compound & symmetry & system & theory & remark & result \\
\hline
B2 NiAl & - & Co_Al center, substituted fraction x = 1/16 & PBEsol & - & near-Fermi-level density of states (DOS, window half-width ≈ 0.4 eV) 0.550 states/eV per atom; near-E_F spin polarization -12.07 %; net μ_spin per cell 0.783 Bohr magnetons; largest on-site spin moment 0.944 Bohr magnetons \\
Sc2PtPd & Fm-3m & (110) surface, 9.2 Å film & r2SCAN & - & surface formation energy 1.27 J/m² \\
hexagonal zirconium tungsten nitride ZrWN₂ & P6̄ & - & HSE06 & doubtful: it includes the strain energy of another functional's geometry & ΔH_f -1.07 eV atom⁻¹ \\
tetragonal intermetallic Ti₄MnIr & P4/mmm & Ag_Ir center, substituted fraction x = 1/4 & r²SCAN+rVV10 & - & substitutional energy 2.44 eV \\
trigonal Hf₄S₄Se₃Te & P3m1 & O_S center (site 1 of 4), substituted fraction x = 1/12 & r²SCAN+D3(BJ) & - & near-Fermi-level density of states (DOS, window half-width ≈ 0.4 eV) 0.149 states/eV per atom \\
delafossite AgAlO2 & R-3m & Hg substituting for Al, 1 in 7 & vdW-DF2 & doubtful: it includes the strain energy of another functional's geometry & substitutional energy 9.95 eV \\
(101̄0)-oriented hexagonal copper silicide Cu₂Si surface & P6̄2m & 21.9 Å thick film & PET-MAD-S 1.6 (machine-learned potential) & - & surface formation energy 1.24 J/m² \\
orthorhombic lanthanum zirconium titanium oxide La₂ZrTiO₇ & Imma & neutral La_Zr center, supercell size: 44 atoms & r²SCANh & - & computed width of the largest electronic gap close to E_F 3.586 eV; net μ_spin per cell 1 Bohr magnetons; largest on-site spin moment 0.231 Bohr magnetons \\
B27-TiB & - & Pb_Ti center, x_Pb = 12.5% & r2SCAN & - & lattice parameter a 6.219 angstrom; unit-cell edge length b 3.071 angstrom; lattice parameter c 4.642 angstrom; mean dopant–neighbour distance over the 7 closest atoms 2.578 angstrom; change in average atomic volume 4.559 % \\
monoclinic intermetallic HfPd₅Cu₂ & C2/m & - & r2SCAN & - & lattice parameter a 5.723 angstrom; unit-cell edge length b 5.723 angstrom; lattice parameter c 7.650 angstrom \\
(112̄0)-oriented hexagonal intermetallic FeCoPt surface & P6̄m2 & 10.2 Å thick film & PBEsol & - & work function Φ 5.02 eV \\
trigonal Mg₃Y₃PdCuAl & P3 & neutral V_Y center, supercell size: 27 atoms & optB88-vdW & - & near-Fermi-level density of states (DOS, window half-width ≈ 0.4 eV) 0.729 states/eV per atom \\